{"formula": "Co8TiZr3Sc4", "sg": "#221", "xc": "PBEsol", "cell volume per atom [A^3/atom]": 14.6}
{"formula": "Cu2Ni3Co2", "sg": "#107", "case": "neutral vacant Cu site (next to 8 Cu and 4 Ni), 35-atom cell", "xc": "BEEF-vdW", "electronic DOS in a window of about ±0.4 eV centered on the Fermi energy [states/eV per atom]": 1.013, "spin polarisation near the Fermi level [%]": -64.48, "total spin magnetic moment of the cell [μB]": 25.27, "largest atomic spin magnetic moment [μB]": 1.716}
{"formula": "Cs3RbPd2Se4", "sg": "Cm", "xc": "SevenNet-l3i5+D3(BJ) (machine-learned potential)", "cell volume per atom [A^3/atom]": 31.4}
{"formula": "Y5TeSe5", "sg": "#12", "case": "(100) surface, 12.2 Å film", "xc": "r2SCAN+SOC", "remark": "doubtful: it includes the strain energy of another functional's geometry", "surface energy per unit area [J/m²]": 1.24}